Computed values

## CaNi6Si4 [P-6m2], (20-21) surface
RPBE results
*CO adsorption energy ΔE from RPBE: -1.62 eV

## (0001)-oriented ordered Hf0.25Ti0.75 surface [No. 194], slab: large
RPBE results
*CO adsorption energy ΔE from RPBE: -2.836 eV

## (110)-oriented CuBS2 surface [No. 122]
RPBE results
*CO adsorption energy ΔE from RPBE: -0.45 eV

## Sr2Au6Ga3 [No. 167]
RPBE results
*CO adsorption energy ΔE from RPBE: -0.19 eV

## TaPt3 [Pmmn], (100) surface
RPBE results
*CO adsorption energy ΔE from RPBE: -1.13 eV

## Ta5Sb4 [I4/m], (110) surface
RPBE results
*CO adsorption energy ΔE from RPBE: -1.27 eV